First-principles data

iron metagermanate clinopyroxene (space group C2/c), (001) facet, 10.0 Å film by DFT (r2SCAN) → mean distance to the nearest neighbour 1.791 Å, distance between the film's outermost nuclei 9.013 Å, shortest distance between two atoms 1.710 Å
orthorhombic Y₂InN (space group Cmcm), (001) facet, 9.6 Å film by DFT (r2SCAN) → mean distance to the nearest neighbour 2.521 Å, distance between the film's outermost nuclei 7.657 Å, shortest distance between two atoms 2.301 Å
rhombohedral Ba₂PtCu (space group R3m), (112̄0) facet, 4.4 Å film by DFT (r2SCAN) → mean distance to the nearest neighbour 2.742 Å, distance between the film's outermost nuclei 2.842 Å, shortest distance between two atoms 2.447 Å
β-strontium cyanamide, (112̄0) facet, 5.9 Å film by hybrid DFT (HSE06) → mean distance to the nearest neighbour 1.546 Å, distance between the film's outermost nuclei 3.756 Å, shortest distance between two atoms 1.221 Å
tetragonal Nb₂Co (space group I4/mcm), (101) facet, 3.8 Å film by DFT (r2SCAN) → mean distance to the nearest neighbour 2.339 Å, distance between the film's outermost nuclei 2.061 Å, shortest distance between two atoms 2.304 Å
CoPd3Ni4 (space group I4/mmm), (100) surface, 9.2 Å film by DFT (r2SCAN) → mean distance to the nearest neighbour 2.494 Å, distance between the film's outermost nuclei 7.660 Å, shortest distance between two atoms 2.391 Å
tetragonal plutonium ditelluride (PuTe₂) (space group P4/nmm), (100) facet, 10.9 Å film by DFT (PBEsol) → mean distance to the nearest neighbour 3.080 Å, distance between the film's outermost nuclei 9.557 Å, shortest distance between two atoms 3.049 Å
monoclinic ordered Cd₀.₂Hg₀.₈S (space group Cm), (010) facet, 6.2 Å film by hybrid DFT (HSE06) → mean distance to the nearest neighbour 2.491 Å, distance between the film's outermost nuclei 4.445 Å, shortest distance between two atoms 2.453 Å